First-principles data

| crystal | case | theory | remark | overall reaction barrier, taken as the greatest climb from any state to a later one on the energy profile including desorption [eV] |
|---|---|---|---|---|
| α-cristobalite SiO2(101) with 4.9 Si-CH3 per 100 Å² | etch step (*O)3Si(CH3) + HF(g) + H2O(g) → (*O)2SiF(CH3) + *OH + H2O(g) (HF breaking the Si-O back bond, with H2O as the proton's relay), 1.63 nm² cell | HSE06-D3(BJ)//r²SCAN+rVV10 with a ωB97M-V cluster correction | r2SCAN+rVV10 missed its lab check on barriers; a better way to the gas may need less | 1.41 |